Simulation summary

* quartz (SiO₂) in P3₂21, (Hf_Si–Sn_Si) defect complex, charge +1, spin 1/2, about C1 symmetry, nucleus: O with 1 Sn at 2.01 Å and 1 Hf at 2.28 Å, with the most spin: PBEsol on HSE06 geometries ¹⁷O isotropic hyperfine coupling constant -21.3 MHz, anisotropic part b of the ¹⁷O hyperfine interaction (A∥ = a_iso + 2b) -107 MHz, CQ(¹⁷O) -9.71 MHz, Voronoi atomic spin population ρ 0.747 electrons
* amorphous indium gallium oxide with an atomic In:Ga ratio of 1:2, O atom (bonded to 1 In and 2 Ga; 3.83 Å from the defect) at an O vacancy (charge 0; the missing O was bonded to 1 In and 2 Ga; nearest metals Ga at 1.6 Å, In at 1.7 Å, Ga at 1.9 Å, Ga at 3.0 Å and Ga at 3.4 Å): LAK on r2SCAN geometries (remark: such values missed their lab check; a learned potential made the glass) nuclear quadrupole coupling constant C_Q of ¹⁷O 4.88 MHz
* otherwise adsorbate-free AlN(112̄0), reaction H2O(g) + H* → OH* + H2(g) (exchange with a surface group; the molecule's H atom bonds to the surface group's H atom, and the rest of the molecule stays on the surface) at a surface Al atom, cell area 1.07 nm²: r2SCAN+rVV10 (remark: the saddle may be that of another motion) H–H separation in the transition state (bond formed in the reaction) 0.75 angstrom, TS bond length of the scissile O-H bond 3.56 angstrom, TS bond length of the scissile Al-H bond 3.77 angstrom
* SnO2 (P42/mnm) with Te on 4.17% of the Sn sites (1.1×10²¹ cm⁻³), periodic array of neutral dopants, at the undoped r2SCAN lattice, no spin-orbit coupling: HSE06 on r2SCAN geometries (remark: not checked against measurements; one dopant per cell can't show mixed charge states) number of delocalized host-band carriers per dopant atom 0.00
* TiN(100) after 2.8 per nm² N-to-2 O replacements on the bare surface, recoil ejection of TiO3 from the surface, outward-normal kick to the whole TiO₃ group incl. shared ligands, 3 Ti-N and 8 O-Ti bonds to the surface, Ti 1.64 Å below the highest atom, 0.71 nm² cell, 0 K: DFT-r2SCAN (remark: not checked against measurements) neutral TiO₃ removal energy at frozen geometry 16.07 eV
* Ru(0001), with a quarter layer of O in hcp hollows (2×2), band of the Ru-F stretch of F bonded to Ru and W (mixed with the skeletal bend at W bonded to five F and O; 2 modes per cell) at the reacting site after the step WF6 → WF5* + F*, 1.0 nm² surface cell: DFT-PBEsol (remark: the product may have lower forms) mean bond distance of the stretching bonds 2.205 angstrom
* amorphous indium gallium oxide with an atomic In:Ga ratio of 1:1, O atom (bonded to 3 In at 2.07 to 2.29 Å), pristine, quenched model 5: r2SCAN with semicore states (remark: such values missed their lab check; a learned potential made the glass) nuclear quadrupole coupling constant C_Q of ¹⁷O 3.80 MHz
* monoclinic HfO2 in P21/c, C on O's site next to interstitial Li, charge +1, on the O site with 4 Hf at 2.14 to 2.25 Å: DFT-r2SCAN (remark: such values missed their lab check) initial-state ΔBE(O 1s) vs. defect-free crystal (single atom at r = 1.5 Å from defect center) 1.76 eV, initial-state ΔBE(O 1s) vs. defect-free crystal (single atom at r = 2.1 Å from defect center) 0.15 eV, initial-state ΔBE(O 1s) vs. defect-free crystal (single atom at r = 2.3 Å from defect center) 0.26 eV, initial-state ΔBE(O 1s) vs. defect-free crystal (single atom at r = 2.8 Å from defect center) 0.30 eV, initial-state O 1s ΔBE referenced to the defect-free host (1 atom, distance to defect center 3.0 Å, algebraic minimum over 2 nonequivalent sites at that distance) 0.25 eV, initial-state O 1s core-level binding energy shift relative to the pristine crystal for an atom 3.0 Å from the defect center (higher value of 2 inequivalent site types at that distance) 0.35 eV
* h-BN, (Be_B–C_N) defect complex, at the measured lattice, charge +1, spin 1/2, about Cs symmetry, nucleus: B with 3 N at 1.44 to 1.46 Å, 1.46 Å from the atom with the most spin, mean of 2 alike, the higher in isotropic coupling's size of 2 such: DFT-HSE06 (remark: in a test radical the isotropic part was over 25% off the all-electron value) smallest-magnitude principal value of the ¹¹B hyperfine tensor -6.05 MHz, intermediate-magnitude principal value of A(¹¹B) -15.5 MHz, largest-magnitude principal value of the ¹¹B hyperfine tensor -16.9 MHz, core polarisation term of the ¹¹B isotropic HFCC 0.65 MHz
* the aqueous cleavage of the Si-Si bond of SiH(SiH3)2-SiH3 (a cluster model of silicon) by HF2⁻, 6 further explicit waters, etchant at 1 mol/L, associative path: ωB97M-V/C-PCM//B3LYP-D4 (remark: this method missed its lab check) ΔG(separated reactants → reactant complex) at 25 °C 37.3 kJ mol⁻¹, ΔG‡(TS1) vs. separated reactants (Si–F formation, 25 °C) 84.3 kJ mol⁻¹, relative Gibbs energy of intermediate 1 (adduct, 25 °C, separated reactants = 0) 72.0 kJ mol⁻¹, free energy of intermediate 2, with the bond cleaved and a new group on the centre, relative to the isolated reactants at 25 °C 116.9 kJ mol⁻¹, free energy at 25 °C of the third activated complex (2 hydrogen transfers) with the separated reactants taken as zero 127.5 kJ mol⁻¹, Gibbs free energy of the product complex relative to the separated reactants at 25 °C -39.8 kJ mol⁻¹
* Rh in Fm3̄m, substitutional-interstitial Cu-N pair (Cu on the Rh site), 108-atom host supercell: RPBE on rescaled r2SCAN geometries (remark: not checked against measurements) binding energy Eb in the most energetically favorable arrangement identified (positive values indicate attraction) 0.167 eV
* elementary step Mo(PF₃)₆* → Mo(PF₃)₅* + PF₃* on Mo(110) at an H precoverage of 4.6 nm⁻², supercell area of 1.75 nm²: RPBE//rev-vdW-DF2 (remark: a ligand is bound by another atom than usual; only an estimate, as no saddle converged; the reactant is unbound in this method, so this means little) reaction barrier measured from the adsorbed reactant 0.52 eV
* sphalerite-type CdTe, Cuᵢ center, at the energy minimum of the migration path: DFT-HSE06 (remark: a rival form or path lies close; not checked against measurements) V_rel (q = +1, EF = VBM) 13.7 Å3, Ω_rel for q = +1 with EF at the conduction-band minimum 27.5 Å3
* Al(CH₃)(ads) on RuAl(110), mixed Al–Ru termination, supercell area of 1.01 nm²: optB88-vdW//rev-vdW-DF2 (remark: not checked against measurements) average formation energy per adsorbate with respect to solid Al, CH₄ gas and H₂ gas, 1.0 adsorbates/nm² -1.03 eV, average formation energy per adsorbate with respect to solid Al, CH₄ gas and H₂ gas, 6.9 adsorbates/nm² -1.34 eV, average formation energy per adsorbate with respect to solid Al, CH₄ gas and H₂ gas, 7.9 adsorbates/nm² -1.36 eV, average formation energy per adsorbate with respect to solid Al, CH₄ gas and H₂ gas, 8.9 adsorbates/nm² -1.11 eV, average formation energy per adsorbate with respect to solid Al, CH₄ gas and H₂ gas, 9.9 adsorbates/nm² -0.92 eV
* B1 MgO, Ag_Mg center, charge 0, spin 1/2, about D4h symmetry: PBEsol on HSE06 geometries total spin population on the Ag atoms 0.43 electrons, total spin population on the Mg atoms 0.01 electrons, total spin population on the O atoms 0.55 electrons
* rutile SnO2 in P42/mnm, F on O's site next to In on Sn's site, in its lowest form at each charge: DFT-HSE06 (remark: the supercell may bias an open shell's anisotropy; not checked against measurements) minimum eigenvalue of the elastic dipole tensor P(q = +1), electron chemical potential at the VBM (positive for a defect that expands the host) -1.9 eV, intermediate principal value of the elastic dipole tensor (positive = expansive) for charge state +1, Fermi level at the VBM 9.5 eV, most positive principal value of the elastic dipole tensor for charge state +1, Fermi level pinned at the VBM (positive for an expansive defect) 15.9 eV
* clean (111) surface of bixbyite Sc₂O₃, reaction Sc* + 3 Hhfac(g) → Sc vacancy holding 3 H + Sc(hfac)3(g) at a top Sc atom (originally bonded to 5 O), 1.67 nm² supercell: rev-vdW-DF2//r2SCAN+rVV10 (remark: r2SCAN+rVV10 missed its lab check on which materials etch; the last uptake includes an O atom's return to its site) energy of the overall reaction per atom removed -1.64 eV
* amorphous oxide with a metal composition of In:Ga:Zn = 2:3:1, O atom (neighbours Zn at 1.87 Å (which has 3 O), In at 2.15 Å (5 O), In at 2.20 Å (6 O); 2.97 Å from the defect) at an O vacancy with one H 3.0 Å away (charge 0; as H on metal; the missing O was bonded to 2 Ga and 1 Zn; the metals nearest to the vacant site are Zn at 2.1 Å, In at 2.1 Å, In at 2.5 Å, Ga at 3.2 Å and Ga at 3.6 Å): LAK on r2SCAN geometries (remark: not checked against measurements; a learned potential made the glass; this form is never the stable one in HSE06) ¹⁷O a_iso -94.0 MHz, smallest-magnitude ¹⁷O A-tensor principal component -76.0 MHz, ¹⁷O hyperfine tensor eigenvalue of second-largest magnitude -77.0 MHz, largest-magnitude principal component of the oxygen-17 hyperfine interaction -128 MHz
* SiF3 adsorbed on Si-terminated NbSi2(10-12) precovered with 5.2 Cl per nm², 1.53 nm² cell: rev-vdW-DF2 net atoms-in-molecules (AIM) charge of the adsorbate -0.28 e, adsorbate-induced work function change 0.34 eV, maximum harmonic vibrational wavenumber of the adsorbate 899 cm^-1
* fully H-covered Si(110) (one terminal H per top Si), F atom (in F2HN, which has no bond to the surface; bonded to N; one of 2 alike) of reacted NF3 (split into F2HN (with H from the slab, with no bond to the surface) and F (on Si)), surface concentration Γ = 0.80 nm⁻²: r2SCAN ΔSCF on r2SCAN+rVV10 geometries (remark: other products may be lower; less sure, as electrons probably drifted into a level that the hole pulls down) binding energy Eb of the fluorine 1s level with respect to the vacuum level of the surface without adsorbates (calibrated to one measured line) 692.24 eV
* monoclinic ZrO₂ in P2₁/c, (Al_Zr–N_O) defect complex, charge -1, spin 1/2, on the O site with 3 Zr at a mean 2.09 Å, about C1 symmetry, nucleus: Zr with 6 O at 2.05 to 2.31 Å and 1 N at 2.22 Å, 2.22 Å from the atom with the most spin: DFT-HSE06 (remark: this charge is never the stable one) ⁹¹Zr quadrupole coupling constant CQ -24.8 MHz, electric field gradient asymmetry parameter 0.85, Voronoi atomic spin population ρ -0.007 electrons, net s-electron spin within the atom's projector augmented-wave sphere -0.003 electrons, integrated d spin density inside the atomic PAW sphere -0.008 electrons, atomic f spin population ρf (PAW sphere) 0.001 electrons
* alpha-Al₂O₃, (Cl_O–Ge_Al) defect complex, charge -1, spin 1/2, about C1 symmetry, nucleus: Ge with 3 O at 2.01 to 2.10 Å and 1 Cl at 2.65 Å, part of the defect and with the most spin: DD-PBE0 on HSE06 geometries (remark: the isotropic part lacks core polarization) ⁷³Ge isotropic HF parameter a 31.5 MHz, b(⁷³Ge) (hyperfine tensor with A∥ = a + 2b) -43.8 MHz
* SiCl₄* → SiCl₃* + Cl* on Co/Si-terminated CoSi(100) with 3.4 preadsorbed CH₂CHCH₂ per nm², supercell area of 1.17 nm²: rev-vdW-DF2 (remark: this method missed its lab check on clean surfaces' barriers; the layer rearranges into a higher form than its reference, and a lower one may exist; it binds differently on the clean surface) transition-state energy relative to that on the clean surface, both referenced to the gas phase 0.68 eV
* amorphous In-Ga-Zn oxide (In:Ga:Zn = 2:1:2), O atom (bonded to 2 Ga and 1 Zn at 1.82 to 2.01 Å), defect-free, quenched sample 5: LAK on r2SCAN geometries (remark: such values missed their lab check; a learned potential made the glass) nuclear quadrupole coupling constant C_Q of ¹⁷O 5.25 MHz
* uncoated hexagonal La₂O₃ (0001), ordered monolayer of the thiol C8H18S (R-SH → RS* + H*, R = octyl, H* on a surface anion), areal density 4.99 nm⁻², 2-molecule supercell: optB88-vdW on rev-vdW-DF2 geometries (remark: this kind of calculation missed its lab check; such changes were mostly too negative; includes a rearrangement of the surface) work function change upon coating (vacuum level shift, no band bending) -0.23 eV
* bare (110)-oriented GaAs substrate, etch step *AsH + HF(g) → F (on 1 Ga) + *AsH-H (HF splitting its H-F bond; once the site has reacted with 1 HF), cell area 1.35 nm²: rev-vdW-DF2//r2SCAN+rVV10 (remark: not checked against measurements) E(TS) − E(adsorbed reactants) 1.23 eV, ΔE‡ measured from the separated reactants 0.39 eV, reverse barrier height 0.41 eV
* H-transfer step from adsorbed CH₃CHOH to the Pt(111) surface, CH₃CHOH* → CH₃CHO* + H*: RPBE//rev-vdW-DF2 (remark: not checked against measurements) reaction energy relative to isolated adsorbed species, without coadsorbate interactions 0.64 eV
* amorphous oxide with a metal composition of In:Ga:Zn = 3:2:1, O atom (bonded to 1 In, 1 Ga and 1 Zn; 3.07 Å from the defect) at an O vacancy (charge +2; the missing O was bonded to 4 In; nearest metals In at 2.2 Å, In at 2.4 Å, In at 2.5 Å, In at 2.5 Å and In at 3.0 Å): DFT-r2SCAN (remark: such values missed their lab check; a learned potential made the glass) nuclear quadrupole coupling constant C_Q of ¹⁷O 4.07 MHz, quadrupolar asymmetry parameter ηQ 0.76
* 4H-SiC, Irᵢ center, 4H polytype, charge +3, atom: C with 4 Si at 1.92 to 2.02 Å and 1 Ir at 2.21 Å, 2.2 Å from the defect: DFT-r2SCAN ground-state q_Bader(C) -2.35 e, Bader charge difference Δq of C (defective minus pristine crystal) 0.38 e
* amorphous oxide with a metal composition of In:Ga:Zn = 4:2:3, Ga atom (neighbours O at 1.81, 1.84 and 1.90 Å; H at 1.59 Å; nearest metal Zn at 2.95 Å; 1.59 Å from the defect) at an O vacancy holding one H (charge -1; as H on metal; the missing O was bonded to 2 In and 1 Ga; nearest metals In at 1.8 Å, In at 1.8 Å, Ga at 2.1 Å, In at 3.1 Å and Ga at 3.2 Å): DFT-r2SCAN (remark: not checked against measurements; a learned potential made the glass; it may ionize in a larger cell; metals trap two of the electrons, and in HSE06 such forms are almost never as stable as charge +1; without the cell's charged background, about 0.2 eV higher per unit of positive charge; with the core hole its sign may differ) Ga 1s XPS binding energy shift (initial-state approximation) referenced to the mean of all Ga sites in the defect-free film 0.46 eV, Ga 1s binding energy shift in the initial-state approximation, relative to the same atom without the defect 0.46 eV
* amorphous indium zinc oxide with an atomic In:Zn ratio of 1:5, Zn atom (bonded to 4 O; 2.54 Å from the defect) at interstitial H (charge +1; as a hydroxyl; nearest metals Zn at 2.3 Å, Zn at 2.4 Å, Zn at 2.5 Å, Zn at 2.5 Å and Zn at 2.8 Å): LAK on r2SCAN geometries (remark: such values missed their lab check; a learned potential made the glass) ⁶⁷Zn NMR quadrupolar coupling parameter C_Q 20.4 MHz
* a-HfO₂/a-SiO₂ stack, Hf atom (bonded to 7 O at 2.04 to 2.29 Å; bonded to the added O; 3.1 Å into the amorphous HfO2 from the interface) at interstitial O (charge -2; 1.1 Å into the amorphous HfO2 from the interface) in a stack: PBEsol ΔSCF on HSE06 geometries (remark: atoms' shifts narrowly missed their lab check; one small model of the interface; the frozen core made Hf's shifts 21% too large in test molecules) ΔBE(Hf 4f) vs. the interior mean of defect-free amorphous HfO₂ -0.19 eV, initial-state contribution to the Hf 4f core-level shift relative to the mean line position inside defect-free amorphous HfO₂ -0.21 eV, final-state contribution to the Hf 4f core-level shift relative to the mean line inside defect-free amorphous HfO₂ 0.02 eV